Calculated properties

DFT-PBEsol run on orthorhombic CoSn4 (Ccce), (010) slab, film thickness 17.2 Å finished: WF = 4.26 eV
hybrid DFT (HSE06) run on monoclinic Zn3In2Ge3N8 (Pm), neutral N vacancy (VN) (site 6 of 8), pure-element reservoirs, 32-atom supercell (remark: doubtful: it includes the strain energy of another functional's geometry) finished: ΔE_f = 1.87 eV
DFT (r2SCAN) run on orthorhombic ZrTa2C3 (Immm), neutral Zr vacancy (VZr), 30-atom supercell finished: mean radial displacement of the defect's first coordination shell (positive outward) = 0.031 Å, largest displacement of a host atom = 0.130 Å
r2SCAN+SOC run on orthorhombic ScZr2P (Cmcm) finished: density of states within about 0.4 eV of the Fermi energy = 0.833 states/eV per atom
r2SCAN+SOC run on monoclinic TaWSi4 (C2/m), neutral B at an interstitial site (B_{i}), pure-element reservoirs, 36-atom supercell (remark: doubtful: it includes the strain energy of another functional's geometry) finished: ΔE_f = 0.74 eV
N12 run on V3WCr (C2/m), (001) surface, 11.7 Å film finished: density of states within about 0.2 eV of the Fermi energy = 1.045 states/eV per atom
HISS run on HfNb2Sb (Cmcm) finished: density of states within about 0.2 eV of the Fermi energy = 0.415 states/eV per atom
MACE-MPA-0 (machine-learned potential) run on tetragonal MgCd6ZnSe8 (I-4m2), neutral O at an interstitial site (O_{i}), pure-element reservoirs, 32-atom supercell finished: ΔE_f = -0.38 eV
DFT (r2SCAN) run on Al7P6As (R3m), neutral As-on-Al antisite (site 4 of 7), 56-atom cell finished: mean radial displacement of the defect's first coordination shell (positive outward) = 0.123 Å, largest displacement of a host atom = 0.139 Å
PET-OMAD-S+D3(BJ) (machine-learned potential) run on triclinic In4GaP2As3 (P1), N-for-P substitution (NP) (next to 1 Ga and 3 In), 1 out of 6 finished: substitution energy E_sub = 0.68 eV
hybrid DFT (HSE06) run on Pb3Sn2Se2Te3 (R3m), (11-20) surface, 4.4 Å film finished: ionisation energy = 5.01 eV
rVV10 run on ScSiSe3 (R-3), sheet, 1 layer finished: effective mass of electrons = 0.65 mₑ
MACE-MPA-0 (machine-learned potential) run on Sc5AsSe4 (Immm), neutral Sc vacancy (site 2 of 3), 30-atom cell, from the pure elements finished: ΔE_f = 0.52 eV
DFT (r2SCAN) run on tetragonal Ca2RuIr3Si4 (P-4m2), Ni-for-Ru substitution (NiRu), 1 out of 4 finished: length of lattice vector a = 4.114 Å, c-axis lattice parameter = 9.846 Å, average bond length at the dopant site (4 nearest neighbors) = 2.399 Å, change in average atomic volume = -0.584 %
DFT (r2SCAN) run on tetragonal NbW2Si6 (I4/mmm) finished: length of lattice vector a = 3.227 Å, c-axis lattice parameter = 23.82 Å, mass per unit volume = 8.420 g/cc, mean nearest-neighbour (NN) spacing = 2.619 Å, min. internuclear distance = 2.603 Å
DFT (r2SCAN) run on Mg13Ag2 (P-1), Au substituting for Ag, 1 in 6 finished: density of states within about 0.4 eV of the Fermi energy = 0.319 states/eV per atom
DFT-PBEsol run on cubic K2HfPoO6 (Fm-3m), Nb-for-Hf substitution (NbHf), 1 out of 4 finished: theoretical largest energy gap near the Fermi level = 1.123 eV, theoretical electronic gap between occupied and empty levels = 0.000 eV
hybrid DFT (HSE06) run on rhombohedral Cd2SnSiO6 (R3), neutral O vacancy (VO) (next to 1 Si), 40-atom supercell finished: largest displacement of a host atom = 0.399 Å
MACE-MPA-0 (machine-learned potential) run on CaLa2O2 (I4/mmm), (100) surface, 8.2 Å film finished: surface energy per unit area = 0.45 J m-2
DFT-PBEsol run on Ni3InAl2 (P4/mmm), (110) surface, 8.3 Å film finished: WF = 4.68 eV
PBEsol+U run on orthorhombic Ba2WO5 (Pnma), Pt-for-W substitution (PtW), 1 out of 4 finished: total magnetic moment per cell = 2 Bohr magnetons, maximum local spin moment = 0.667 Bohr magnetons
r2SCAN-L run on SrNi2In2 (C2/m) finished: density of states within about 0.2 eV of the Fermi energy = 0.657 states/eV per atom
HISS run on GaAl2N3 (I-4m2), (100) surface, 7.8 Å film (remark: doubtful: it includes the strain energy of another functional's geometry) finished: surface energy per unit area = 2.41 J m-2
DFT (r2SCAN) run on orthorhombic PbCd3Se2TeS (Fmm2) finished: effective mass of electrons = 0.27 mₑ
hybrid DFT (HSE06) run on rhombohedral Mo3Te4 (R-3) finished: theoretical largest energy gap near the Fermi level = 0.962 eV; vs measured: band gap 0 eV (hR15, a metal, no gap)
DFT (r2SCAN) run on LiH3Se2O6 (Pc), neutral O vacancy (site 3 of 6), 48-atom cell finished: theoretical largest energy gap near the Fermi level = 3.500 eV, theoretical electronic gap between occupied and empty levels = 3.500 eV; vs measured: undoped LiH3Se2O6 (Pc): optical gap 4.9 eV (single crystal, 298 K, approximate value, optical absorption edge)
rVV10 run on monoclinic CdClI (P21/m), sheet, number of layers: 1 finished: formation energy per atom = -1.02 eV atom⁻¹
DFT-PBEsol run on tetragonal NiAl2O4 (nickel aluminum oxide) (I41/amd), Bi-for-Ni substitution (BiNi), 1 out of 4 finished: substitution energy E_sub = 0.68 eV
PET-OMat-S (machine-learned potential) run on orthorhombic Ag2GeSSe2 (Cmc21) finished: formation energy per atom = -0.20 eV atom⁻¹
DFT (r2SCAN) run on tetragonal ZrPtPd2 (P4/mmm), neutral Pt vacancy (VPt), 32-atom supercell (remark: doubtful: the average over energy may be far from the value at the Fermi level itself, and can even change the other way) finished: density of states within about 0.4 eV of the Fermi energy = 0.453 states/eV per atom
vdW-DF run on rhombohedral Sr2ScBiO6 (R-3), (11-20) slab, film thickness 11.6 Å (remark: doubtful: it includes the strain energy of another functional's geometry) finished: surface energy per unit area = 1.14 J m-2
hybrid DFT (HSE06) run on InGa5As6 (P-4m2), neutral Ga vacancy (site 2 of 3), 24-atom cell, from the pure elements (remark: doubtful: it includes the strain energy of another functional's geometry) finished: ΔE_f = 4.26 eV